Simulation summary

PBE0-D3(BJ) on r2SCAN+rVV10 geometries gives the reaction Si-O + H2 → Si-H + H-O of one molecule with one Si-O bond in HfSiO$_{4}$ glass (at one 1.62 Å bond picked as typical, with the attacked Si bonded to 4 O, and the leaving O to 2 Si at an angle of 133° to the bond) (remark: barely checked against measurements; a learned potential made the glass; probably about 0.2 eV too low, to judge by coupled cluster on molecules; the search is unsure in glasses with a metal) a TS energy (relative to the isolated molecule and bare glass) of 2.55 eV and an activation barrier ΔE‡ referenced to the molecule's most stable precursor state at the bond of 2.66 eV.
HSE06-D3(BJ)//r2SCAN+rVV10 gives the reaction NH2* + aniline → NHPh* + NH3 (surface group's replacement) on amorphous Si3N4 with 4.3 NH2 and 4.3 NH per nm² (1.16 nm² cell) (remark: its edge-sharing tetrahedra may be unusually reactive; one patch of a glass that a learned potential made) a theoretical thin-slab band gap with surface states for the product surface after any gaseous product has desorbed of 4.38 eV, a post-reaction HOMO level of the slab relative to E$_{vac}$ (any gaseous by-product removed) of -5.44 eV and a vacuum-aligned lowest empty level of the slab after reaction and purge of any gaseous product of -1.06 eV.